Calculated properties

Q: What does r2SCAN give for Pt2Ag3Au4 (space group C2/m, No. 12) (remark: metallic, and in good metals electrons carry most of the heat)?
A: The K/G is 4.31, the vl is 3.51 km/s, the speed of sound (transverse waves) is 1.48 km/s, the average sound velocity is 1.67 km/s, the θD is 194 K and the minimum phonon thermal conductivity is 0.55 W/mK.

Task: estimate the r²SCAN+rVV10 result for PdC4N2H6Br2 (space group P21/c, No. 14).
Answer: K/G 3.02, vl 2.48 km/s, speed of sound (transverse waves) 1.19 km/s, average sound velocity 1.34 km/s, θD 164 K and minimum phonon thermal conductivity 0.46 W/mK

Task: estimate the r2SCAN result for Mg4Au2Sn (space group R-3m) (remark: metallic, and in good metals electrons carry most of the heat).
Answer: K/G 3.36, vl 3.45 km/s, speed of sound (transverse waves) 1.59 km/s, average sound velocity 1.80 km/s, θD 194 K and minimum phonon thermal conductivity 0.49 W/mK

Task: estimate the r2SCAN result for RbIO2F2 (space group Pca21).
Answer: K/G 2.47, vl 2.84 km/s, speed of sound (transverse waves) 1.46 km/s, average sound velocity 1.63 km/s, θD 182 K and minimum phonon thermal conductivity 0.45 W/mK

Q: What does r2SCAN give for Zr3GeSi (space group Cmmm, No. 65) (remark: metallic, and in good metals electrons carry most of the heat)?
A: The K/G is 1.50, the vl is 6.24 km/s, the speed of sound (transverse waves) is 3.71 km/s, the average sound velocity is 4.11 km/s, the θD is 458 K and the minimum phonon thermal conductivity is 1.1 W/mK.

Q: What does r2SCAN give for CrThO4(IO3)2 (space group P212121, No. 19)?
A: The K/G is 2.05, the vl is 3.42 km/s, the speed of sound (transverse waves) is 1.86 km/s, the average sound velocity is 2.08 km/s, the θD is 251 K and the minimum phonon thermal conductivity is 0.65 W/mK.

Task: estimate the r2SCAN result for Sc2IrCuGa4 (space group Amm2, No. 38) (remark: metallic, and in good metals electrons carry most of the heat).
Answer: K/G 1.96, vl 5.09 km/s, speed of sound (transverse waves) 2.80 km/s, average sound velocity 3.13 km/s, θD 367 K and minimum phonon thermal conductivity 0.93 W/mK

Q: What does r²SCAN+rVV10 give for Cs2PaSeI5 (space group I4mm)?
A: The K/G is 2.05, the vl is 2.11 km/s, the speed of sound (transverse waves) is 1.15 km/s, the average sound velocity is 1.28 km/s, the θD is 108 K and the minimum phonon thermal conductivity is 0.20 W/mK.